First-principles data

r2SCAN meta-GGA run on Th2Ga in I4/mcm, neutral Th vacancy, 24-atom cell, Th-rich finished: defect formation enthalpy ΔHf = 3.06 eV
MACE-MPA-0 (machine-learned potential) run on trigonal ordered Hf0.5Ti0.5Se2 in No. 164, neutral vacancy on the titanium sublattice (VTi), 24-atom simulation cell, with respect to the elemental phases (remark: doubtful: it includes the strain energy of another functional's geometry) finished: defect formation enthalpy ΔHf = 5.43 eV
PET-OMat-S+D3(BJ) (machine-learned potential) run on zinc-blende AlP in F-43m, neutral Al interstitial, 32-atom cell, Al-rich finished: defect formation enthalpy ΔHf = 3.27 eV
DFT (PBE) run on trigonal ordered CdS0.75Se0.25 in No. 156, neutral vacancy on the cadmium sublattice (VCd) (site 1 of 4), 32-atom simulation cell, with respect to the elemental phases finished: defect formation enthalpy ΔHf = 3.77 eV